Computed values

[DFT-HSE06] a vacancy of Se in free-standing monolayer SnSe (puckered) (remark: an unsure charge correction; such values missed their lab check): trap level Et − Ev (+1/+2) = 0.32 eV, trap depth Ec − Et (+1/+2) = 1.28 eV, (+2/+1) charge transition level relative to the vacuum level = -4.45 eV, trap level Et − Ev (-2/0) = 1.17 eV, trap depth Ec − Et (-2/0) = 0.43 eV, (0/-2) charge transition level relative to the vacuum level = -3.60 eV
[rev-vdW-DF2] decomposition of surface-bound (CH3)3CNH2 to surface-bound (CH3)3CNH and hydrogen adatom on Mo(110) (remark: this method missed its lab check): transition-state energy relative to the adsorbed reactant = 0.67 eV, transition-state energy referenced to the vapor-phase reactant = -0.67 eV
[rev-vdW-DF2] reaction Ru(cymene)(tmm)* → Ru(tmm)* + cymene* on Ru(0001), cymene: p-cymene, tmm: trimethylenemethane (remark: this method puts whole depositions too far uphill): reaction energy E_rxn, non-interacting separate adsorbates = -2.96 eV
[ωB97X-D3(BJ)] gaseous InMe2Et, name: ethyldimethylindium: zero-point energy EZP = 3.679 eV